DFT results

HF/a-Al$_2$O$_3$ (coverage 9.9 nm⁻², clean starting surface), removal of one surface atom as H2O(g), lateral cell area of 1.11 nm² by r2SCAN+rVV10 (remark: not checked against measurements; a rebuilt layer, which a real surface needn't reach; an upper bound; one patch of a glass that a learned potential made; the slab may be too thin) → lowest removal energy found among the sites, with any ligands supplied by the surface 1.02 eV
an isolated pair of neutral Si and Cu atoms, lowest electronic state found, spin-unrestricted by scalar-relativistic r2SCAN → expectation value of the S² operator with the atoms 0.2 Å apart 0.75, expectation value of the S² operator with the atoms 0.25 Å apart 0.76, expectation value of the S² operator with the atoms 0.3 Å apart 0.76, expectation value of the S² operator with the atoms 0.35 Å apart 0.90, expectation value of the S² operator with the atoms 0.4 Å apart 0.75, expectation value of the S² operator with the atoms 0.45 Å apart 0.76
bare TiSi$_2$ (C54) (001), reaction [C4H10O3P]* + Ru(tmm)(CO)3 → [C4H10O3P]Ru(tmm)(CO)2* + CO (Ru(tmm)(CO)3 = tricarbonyl(trimethylenemethane)ruthenium) at a full inhibitor layer of butylphosphonic acid (bound by BuPO3H2 → PC4H10O3* + H*; 3.8 per nm²), less one molecule per cell,, lateral cell area: 1.57 nm² by rev-vdW-DF2//r2SCAN+rVV10 (remark: not checked against measurements; an unconfirmed saddle; the slab has a lower form) → apparent activation energy relative to the separated reactants 1.18 eV, E$_{TS}$ − E$_{IS}$, with the adsorbed state as initial state (IS) 1.83 eV
(Zn, W)-codoped t-ZrO$_2$ (P42/nmc) with dopants on 3.12% and 3.12% of cation sites, respectively, fully relaxed, single Zr$_{30}$ZnWO$_{64}$ SQS by hybrid DFT (HSE06) (remark: not checked against measurements; the tetragonal cell is distorted, and is tetragonal only on average) → ε$_∞$ (mean) 4.71
O interstitial in 3:1:2 (In:Ga:Zn) amorphous In-Ga-Zn oxide, site geometry at q = 0: peroxide, O(1)–In 2.12, 2.20 Å, O(2)–Zn 2.03 Å, O(2)–In 2.19, 2.27 Å by HISS (remark: a learned potential made the glass; not checked against measurements, and a related check on crystals missed; a single hole may be bound too weakly; one site in one model) → (0/-) acceptor level below the conduction band 0.91 eV, (-/2-) double acceptor level below the conduction band 1.21 eV, (0/-) acceptor level above the valence band 2.27 eV, (-/2-) double acceptor level above the valence band 1.97 eV
amorphous indium-zinc oxide (1:5 In:Zn), Zn atom (neighbours O at 1.95, 2.01, 2.03 and 2.15 Å; nearest metal Zn at 2.79 Å; 3.93 Å from the defect) at interstitial H (charge 0; as H on metal; nearest metals Zn at 1.7 Å, Zn at 1.7 Å, Zn at 2.4 Å, Zn at 2.7 Å and Zn at 2.8 Å) by DFT (r2SCAN) (remark: a learned potential made the glass; this form is never the stable one in HSE06) → s-orbital spin population in the atom's PAW sphere -0.002 electrons, p contribution to the atom's net spin in its projector augmented-wave (PAW) sphere 0.001 electrons, d spin density integrated over the atom's PAW sphere 0.007 electrons
parallel InSe homobilayer undergoing a sliding-induced stacking transition from AbbA BccB to AbbA CaaC, out-of-plane pressure of 0.5 GPa, stacking labeled bottom to top, anions in uppercase by HSE06-D3(BJ) on r2SCAN+rVV10 geometries (remark: not checked against measurements) → change in the potential step ΔV = V(vacuum above) − V(vacuum below) 1.3 mV, 2D ferroelectric polarization (half the magnitude of the out-of-plane dipole change per area on switching) 0.006 pC/m
one Cr atom on free-standing monolayer 1H-MoSe2 with two Se vacancies, one in each face and as close as they can be by RPBE on r2SCAN+rVV10 geometries (remark: the same calculation in r2SCAN+rVV10 missed its lab check) → depth of the deepest binding site below the free-atom energy (positive if bound) 1.96 eV, relative energy of the permeation transition state (reference: isolated atom) -0.07 eV, most favorable site energy, adatom on the perfect sheet as reference -1.31 eV, energy change from an adatom on the pristine sheet to the transition state for crossing the sheet 0.58 eV
Y substituted at the W position in non-crystalline WN, arithmetic mean over sites by RPBE on r2SCAN geometries (remark: not checked against measurements; a learned potential made the glass) → E$_{sub}$ (vs. bulk Y and bulk W) -2.02 eV
La/Ga co-doped ZrO$_2$ (6.25/6.25 cat.%, antipolar o-phase, Pbca) with 3.12% of its O sites vacant for charge balance, fully relaxed, single Zr$_{28}$La$_2$Ga$_2$O$_{62}$ SQS by r2SCAN+rVV10 (remark: not checked against measurements) → computed band gap (counting any defect levels) 4.07 eV
otherwise H-covered Si(110), band of the symmetric Ge-H stretch of GeH3 bonded to Si (one mode per cell) at the reacting site before the step GeH3* → GeH* + H2(g) (at two bonded surface atoms (Si-GeH3 and Si-H)), 1.3 nm² cell by rev-vdW-DF2 → average length of the bonds undergoing the stretching vibration 1.544 angstrom
stack of HfO$_2$ (monoclinic, (010) orientation) between TiN(001) electrodes with its oxygen content raised by 3.7 atoms/nm², O atom (bonded to 1 Si at 1.67 Å and 2 Hf at 2.11 to 2.28 Å; bonded to the added Si; 2.0 Å into the monoclinic HfO2(010) from the electrode's outer plane) at Si on Ti's site (0.4 Å outside the electrode's outer plane) in a stack by PBEsol ΔSCF on r2SCAN geometries (remark: atoms' shifts narrowly missed their lab check; one small model of the interface; the oxide's binding energies are probably too high) → O 1s XPS peak position in binding energy (E$_F$ = 0, calibrated to one measured peak) 531.45 eV
the Σ25 (710)[001] symmetric tilt grain boundary in bcc W by DFT (PBEsol) (remark: not checked against measurements) → separation energy 6.43 J/m²
Li5Tl2 (space group R-3m), r2SCAN structure by DFT (PBEsol) → resistivity–mean free path product for transport along a, constant-λ approximation 12.7 ×10⁻¹⁶ Ω m², ρλ along the c axis at constant λ 12.3 ×10⁻¹⁶ Ω m², resistivity times electron mean free path (same λ for all states, from the directional mean of the conductivity) 12.6 ×10⁻¹⁶ Ω m²
ZnF2(110), reaction Zn* + F* + Ga(NMe2)3(g) → Zn(NMe2)* + GaF(NMe2)2(g) at a top Zn atom (originally bonded to 5 F), 1.65 nm² cell by ωB97M-V//r2SCAN+rVV10 (remark: not checked against measurements) → energy of reaction for ligand uptake 0.24 eV
gas-phase reaction Nb(NtBu)(NMe2)3 → Nb(NtBu)(NMe2)2 + NMe2 by a collision-limit estimate on CCSD(T)//PBE0-D3(BJ) (remark: not checked against measurements) → log10 of the upper-bound first-order rate constant (s⁻¹) in the high-pressure limit at 200 °C -18.2, log10 of the upper-bound first-order rate constant (s⁻¹) in the high-pressure limit at 300 °C -11.4, log10 of the upper-bound first-order rate constant (s⁻¹) in the high-pressure limit at 400 °C -6.6
β-Si3N4(0001) with 6.0 OH and 6.0 NH per nm², etch step (*N)2(*NH)SiF + HF(g) + HF(g) → (*N)(*NH)SiF2 + *NH + HF(g) (HF breaking the Si-N back bond (to *N), with a second HF as the proton's relay), 1.50 nm² cell by r2SCAN+rVV10 (remark: this method missed its lab check on barriers; the surface is metastable, as it has a lower form) → E(TS) − E(adsorbed reactants) 1.06 eV, E$_{TS}$ (relative to separated reactants) 0.01 eV, reverse activation energy relative to the adsorbed products 0.44 eV
amorphous oxide with a metal composition of In:Ga:Zn = 1:1:4, In atom (bonded to 5 O; 3.46 Å from the defect) at interstitial H (charge -1; as a hydroxyl; nearest metals Zn at 2.5 Å, Zn at 2.5 Å, Zn at 2.5 Å, Zn at 2.6 Å and Zn at 3.1 Å) by DFT (r2SCAN) (remark: such values missed their lab check, which had only other elements; a learned potential made the glass; metals trap two of the electrons, and in HSE06 such forms are almost never as stable as charge +1) → C_Q(¹¹⁵In) 250 MHz, electric-field-gradient (EFG) asymmetry η 0.70
the reaction CH3N(C)CH2C* + O* → CH3N(C)CHC* + OH* on Ni(111) by RPBE//rev-vdW-DF2 (remark: not checked against measurements) → reaction energy with each species adsorbed separately 0.25 eV
CH$_3$CO on Mo(110) by rev-vdW-DF2 → shortest adsorbate-to-substrate C–Mo bond distance 2.17 angstrom, shortest adsorbate-to-substrate O–Mo bond distance 2.08 angstrom, C-H bond length of the adsorbed species 1.10 angstrom, carbon–carbon bond length in the adsorbate 1.51 angstrom, C-O bond length of the adsorbed species 1.43 angstrom
reaction SiH2Cl2* → SiHCl2* + H* on Si-terminated CoSi2(111) precovered with 5.4 SiCl per nm², simulation cell of 1.12 nm² in the surface plane by r2SCAN+rVV10//rev-vdW-DF2 (remark: the same calculation in rev-vdW-DF2 missed its lab check on clean surfaces' barriers; the clean surface's value is doubtful) → ΔE$_{TS}$ relative to the clean surface (gas-phase reference for both) 0.29 eV
low-density a-InGaZnO$_4$ model with ρ = 5.24 g·cm⁻³, O atom (bonded to 2 In and 2 Zn at 1.99 to 2.19 Å), defect-free quenched configuration #6 by HSE06 on r2SCAN geometries (remark: such values missed their lab check; a learned potential made the glass) → C_Q (e²qQ/h) of ¹⁷O -1.56 MHz
a free-standing (-101) film of 8 cation layers cut from monoclinic (P21/c) ZrO2, bare by r2SCAN+rVV10 (remark: not checked against measurements; the k-mesh can miss a band edge) → mean ionization potential (IP) of the top and bottom surfaces 6.73 eV, electron affinity χ (two-surface average) 2.38 eV, computed band gap (counting any surface states) 4.35 eV
interstitial O in amorphous In-Ga-Zn oxide (In:Ga:Zn = 1:3:6), at a site where it rests at charge 0 as a peroxide ion, with O bonded to Ga at 1.95 Å, Zn at 2.00 Å, Zn at 2.23 Å, and O bonded to In at 2.31 Å, In at 2.36 Å by DFT (r2SCAN) (remark: a learned potential made the glass; not checked against measurements, and a related check on crystals missed; a single hole may be bound too weakly; one site in one model) → (0/-) acceptor level below the conduction band 0.80 eV, (0/-) acceptor level above the valence band 0.60 eV
ZrO$_2$:La (Pca2₁, 6.25% cation-site substitution, 1.56% of O sites vacant for charge balance), (111)-oriented film, ε = -2% (biaxial), one Zr$_{30}$La$_2$O$_{63}$ special quasirandom structure, monodomain, x1 along the long cell axis, x3 along P referenced to fluorite by DFT-LDA (remark: not checked against measurements) → elastic constant C$_{44}$ 76 GPa, elastic constant C$_{55}$ 74 GPa, elastic constant C$_{66}$ 107 GPa
decomposition of surface-bound CH$_3$COH to surface-bound CH$_2$COH and hydrogen adatom on Rh(111) by harmonic transition-state theory on RPBE//rev-vdW-DF2 → log10 of the forward rate coefficient in s⁻¹ at 200 °C 5.1, log10 of the forward rate coefficient in s⁻¹ at 300 °C 6.3, log10 of the forward rate coefficient in s⁻¹ at 400 °C 7.1, log10 of the reverse rate coefficient in s⁻¹ per surface site at 300 °C, for unit coverages of the reacting species 7.9
cubic yttrium oxide (space group Ia$\bar{3}$, #206), Al$_{\mathrm{Y}}$–Va$_{\mathrm{Y}}$ center, charge -3, C1 symmetry, local vibrational mode: the highest of 2 found about its light atoms, mainly a stretch of O-Al by RPBE at r2SCAN's lattice (remark: its lab check passed, but had no case like this) → ω$_{harm}$ 724 cm⁻¹
gas-phase reaction RuH2(PF3)4 → RuH2(PF3)3 + PF3 by ωB97M(2)//PBE0-D3(BJ) (remark: the same calculation in ωB97M-V missed its lab check) → ΔH$_{rxn}$ at 298 K 198.8 kJ/mol
wurtzite AlN (space group P63mc), Si on N's site, net spin 1 μB at charge +4 and 2 μB at charge +3 by DD-r2SCAN (remark: it has rearranged away from the named sites; one charge is never the lowest (negative U); an unsure charge correction) → (4+/3+) transition level above the valence band 1.52 eV, (4+/3+) transition level below the conduction band 5.13 eV
rutile titanium dioxide, point defect As$_{\mathrm{Ti}}$ by DD-RSH-CAM (remark: a charge may not be stable; this method missed its lab check on levels) → 300 K emission peak width (FWHM) for capture of a VBM hole by the 0 charge state 0.70 eV
the gas-phase reaction Cu(nacnac)(N2) → Cu(nacnac) + N2, nacnac: N,N'-dimethyl-2,4-pentanediiminato by a collision-limit estimate on r2SCAN-D4//PBE0-D3(BJ) (remark: not checked against measurements) → log10 of the upper-bound first-order rate constant (s⁻¹) in the high-pressure limit at 200 °C 7.0, log10 of the upper-bound first-order rate constant (s⁻¹) in the high-pressure limit at 300 °C 8.8, log10 of the upper-bound first-order rate constant (s⁻¹) in the high-pressure limit at 400 °C 10.0
carbon (space group Fd$\bar{3}$m, #227), slip by 1/2[1$\bar{1}$0] on the (111) plane, shuffle set, 2% biaxial compressive strain in the slip plane by LDA on r2SCAN geometries (remark: not checked against measurements) → γ$_{us}$ (normal relaxation only) 10191 mJ/m²